TiN(111), with a full layer of O in the places of the next N, and H on one O in three, carrying the product of Ru(chd)(CO)3 → Ru(chd)(CO)2* + CO, reaction Ru(chd)(CO)2* + H2 → Ru(chd)(CO)(H2)* + CO, lateral cell area: 0.93 nm² / RPBE//r2SCAN+rVV10 (remark: not checked against measurements; the ligand could probably leave far faster unaided; the saddle may be that of another motion) / reaction barrier from the adsorbed state: 1.70 eV / E_TS relative to the separated reactants: 1.70 eV / largest step barrier relative to a minimum on the path: 2.06 eV
a-Si3N4 surface at coverages of 4.3 nm⁻² for F and 4.3 nm⁻² for NH, reaction Hf(MeCp)2Me(OMe) → Hf(MeCp)2(OMe)* + Me* (opening one of the surface's Si-N bonds; Hf(MeCp)2Me(OMe) = methoxo(methyl)bis(methylcyclopentadienyl)hafnium), lateral cell area: 1.16 nm² / HSE06-D3(BJ)//r2SCAN+rVV10 (remark: r2SCAN+rVV10 missed its lab check on barriers; its edge-sharing tetrahedra may be unusually reactive; one patch of a glass that a learned potential made; the saddle may be that of another motion; the slab has a lower form) / reaction barrier from the adsorbed state: 1.28 eV / E_TS relative to the separated reactants: 0.11 eV
hydroxylated monoclinic HfO2(-111), with 2.3 terminal OH and 2.3 bridging OH per nm², reaction MoF6 → MoF5* + F*, 1.31 nm² cell / r2SCAN+rVV10 (remark: this method missed its lab check on barriers; a higher saddle may lie on the way; an unconfirmed saddle; includes a rearrangement of the surface; other bonds change too; the adsorbed and transition states count from slightly different forms of the surface; the adsorbed molecule has a nearly broken bond) / reaction barrier from the adsorbed state: 0.99 eV
Si(100)-(2×1) with one Si–NH2 and one Si–H per dimer and all Si–NH2 sites along the same edge of the row, reaction N-H* + Ru(tmm)(CO)3 → N-Ru(CO)3(tmm·H)* (Ru(tmm)(CO)3 = tricarbonyl(trimethylenemethane)ruthenium), lateral cell area: 1.18 nm² / optB88-vdW//r2SCAN+rVV10 (remark: r2SCAN+rVV10 missed its lab check on barriers; the saddle may be that of another motion) / reaction barrier from the adsorbed state: 1.02 eV / E_TS relative to the separated reactants: 0.39 eV
amorphous SiO2 surface bearing 4.1 OH groups per nm², reaction O-[C3H9Si]* + Ni(dmap)2 → O-Ni(dmap)* + [C3H9Si]dmap (Ni(dmap)2 = bis(1-dimethylamino-2-propoxo)nickel) at a full inhibitor layer of (dimethylamino)trimethylsilane (bound by SiMe3(NMe2) + H* → SiC3H9* + C2H7N; 2.8 per nm²), lateral cell area: 1.45 nm² / optB88-vdW//r2SCAN+rVV10 (remark: not checked against measurements; a higher saddle may lie on the way; crowded by its periodic images; one patch of a glass that a learned potential made; the slab has a lower form) / reaction barrier from the adsorbed state: 2.72 eV
clean W(110), reaction MoOF4 → MoOF4* (between the inhibitors) at a full inhibitor layer of butanethiol (bound by BuSH → C4H9S* + ½ H2; 6.1 per nm²), less one molecule per cell,, lateral cell area: 1.48 nm² / rev-vdW-DF2//r2SCAN+rVV10 (remark: not checked against measurements; the adsorbed precursor is ionized, so this holds only at about one per cell; the reference layer relaxed to a lower form; the top may be a constrained point on the way into the layer) / reaction barrier from the adsorbed state: 0.24 eV
clean Ru(10-10), reaction Ru(EtCp)2 → C14H17Ru* + H* (by C-H scission; Ru(EtCp)2 = bis(ethylcyclopentadienyl)ruthenium) at a full inhibitor layer of aniline (bound by aniline → C6H6N* + ½ H2; 3.3 per nm²), less one molecule per cell,, lateral cell area: 0.92 nm² / optB88-vdW//r2SCAN+rVV10 (remark: not checked against measurements; crowded by its periodic images; its electronic state is in doubt; r2SCAN+rVV10's magnetism here may be an artefact) / reaction barrier from the adsorbed state: 0.67 eV